DFT results

| compound | symmetry | method | formation energy [eV/atom] | experiment |
|---|---|---|---|---|
| AlSbO3 | P-31m | r2SCAN+rVV10 | -2.39 | - |
| kappa-Ga2O3 | Pna21 | r2SCAN | -2.07 | Ga2O3 (C2/m): formation enthalpy -259.9 kcal/mol, or -2.254 eV/atom (298 K) |
| AcPt<sub>4</sub>Bi | F-43m | r2SCAN+rVV10 | -0.65 | - |
| TiHg | P4/nmm | PBE | -0.03 | - |
| NaCuSe | P4/nmm | HSE06 | -0.77 | - |
| Rb2Zr2O5 | C2/m | r2SCAN | -2.98 | - |
| CaMg(TeO3)2 | R-3 | r2SCAN | -1.74 | - |
| SrPd | Fm-3m | r2SCAN | -0.42 | - |